Simulation summary

In experiments on SbAs (hexagonal, R-3m), the density is 6 g/cm³ (298 K). With r2SCAN+rVV10, we obtain for SbAs (antimony arsenide) in R3m a density of 6.31 g/cm^3, a signed distance to the hull of all other phases (positive above) of -11 meV atom⁻¹, a cohesive energy of the solid of 2.94 eV per atom and an electronic density of states at the Fermi level N(E_F) of 0.09 per eV per atom.
With optB86b-vdW, we obtain for In2S2Br in C2/m a density of 4.62 g/cm^3 and a signed distance to the hull of all other phases (positive above) of 55 meV atom⁻¹.